DFT results

When orthorhombic Bi2S3 is calculated with r²SCAN, the crystal density is 6.55 g/cm3, the decomposition energy (negative if stable) is -83 meV atom⁻¹ and the cohesive energy of the solid is 3.11 eV/atom. In the lab, Bi2S3 (Pnma) shows a density of 6.78 g/cm³ (orthorhombic, 298 K) and a cohesive energy of 2.89 eV per atom (heats of formation).

We ran r2SCAN+U on orthorhombic Be2 Fe1 Li1 O4 [I212121] and found that its crystal density is 3.35 g/cm3 and its decomposition energy (negative if stable) is 139 meV atom⁻¹.

We ran r2SCAN+rVV10 on tetragonal Cs1 In1 Te2 [I4/mcm] and found that its crystal density is 5.38 g/cm3, its decomposition energy (negative if stable) is -72 meV atom⁻¹ and its cohesive energy of the solid is 3.03 eV/atom.

When triclinic B2 S2 Se1 [P1] is calculated with r2SCAN+rVV10, the crystal density is 2.48 g/cm3 and the cohesive energy of the solid is 4.64 eV/atom.

We ran r2SCAN+rVV10 on rhombohedral Cl1 N15 O49 Zn8 [R3] and found that its crystal density is 2.99 g/cm3.

When tetragonal Ni2 O5 S1 [I41/amd] is calculated with r2SCAN+U, the crystal density is 4.36 g/cm3 and the decomposition energy (negative if stable) is 73 meV atom⁻¹.

We ran r2SCAN+rVV10 on orthorhombic Al1 H1 Se1 [Pnnm] and found that its crystal density is 3.15 g/cm3, its decomposition energy (negative if stable) is 29 meV atom⁻¹ and its cohesive energy of the solid is 3.48 eV/atom.

We ran r²SCAN on orthorhombic B4 U1 W1 [Cmmm] and found that its crystal density is 12.17 g/cm3, its decomposition energy (negative if stable) is -17 meV atom⁻¹, its cohesive energy of the solid is 6.91 eV/atom and its electronic density of states at the Fermi level N(EF) is 0.38 per eV per atom.

We ran r²SCAN on tetragonal Fe2 Ga1 Sc1 [I4/mmm] and found that its crystal density is 6.36 g/cm3, its decomposition energy (negative if stable) is 245 meV atom⁻¹, its cohesive energy of the solid is 4.15 eV/atom and its electronic density of states at the Fermi level N(EF) is 0.55 per eV per atom.

We ran r2SCAN+rVV10 on monoclinic Hg7 Pb5 Pt2 Rh4 [Cm] and found that its crystal density is 14.14 g/cm3, its decomposition energy (negative if stable) is 47 meV atom⁻¹, its cohesive energy of the solid is 3.22 eV/atom and its electronic density of states at the Fermi level N(EF) is 0.42 per eV per atom.

When ClOF3 [P212121] is calculated with r2SCAN+rVV10, the crystal density is 2.63 g/cm3, the decomposition energy (negative if stable) is 6 meV atom⁻¹ and the cohesive energy of the solid is 1.96 eV/atom.

When orthorhombic Cl4 Fe2 O3 Ru1 [Immm] is calculated with r2SCAN+U+rVV10, the crystal density is 3.90 g/cm3 and the decomposition energy (negative if stable) is 9 meV atom⁻¹.

When monoclinic F5 I1 Rb1 Ru1 [P21/m] is calculated with r2SCAN+rVV10, the crystal density is 4.76 g/cm3, the decomposition energy (negative if stable) is 32 meV atom⁻¹ and the cohesive energy of the solid is 3.76 eV/atom.

We ran GGA-PBE on orthorhombic Cs2 Na1 O4 V1 [Cmc21] and found that its crystal density is 3.83 g/cm3, its decomposition energy (negative if stable) is 23 meV atom⁻¹ and its cohesive energy of the solid is 4.71 eV/atom.

We ran r²SCAN on tetragonal Pt8 Si3 [I4/mmm] and found that its crystal density is 15.64 g/cm3, its cohesive energy of the solid is 6.05 eV/atom and its electronic density of states at the Fermi level N(EF) is 0.32 per eV per atom.

We ran r2SCAN+rVV10 on rhombohedral Ba3 Pb4 Se2 Te5 [R-3m] and found that its crystal density is 6.72 g/cm3, its decomposition energy (negative if stable) is 14 meV atom⁻¹ and its cohesive energy of the solid is 3.90 eV/atom.